DFT results

BiZn2ScO6 (R3), point defect Cu_Zn (site 2 of 2), substitution level 1/8 / r²SCAN (remark: doubtful: the run may have ended in a false, metastable or unconverged electronic or spin state) / ΔE_sub 2.44 eV
Ag16Ca6N (Im-3m), point defect Cd_Ca, substitution level 1/12 / HSE / ΔE_sub 1.17 eV
Sn4AuNi2 (R-3m), point defect Ag_Ni, substitution level 1/8 / HSE / ΔE_sub 1.32 eV
Ru4TaHf3 (P4/mmm), point defect Sc_Hf (site 2 of 2), substitution level 1/12 / PET-OMat-S (machine-learned potential) / ΔE_sub -0.19 eV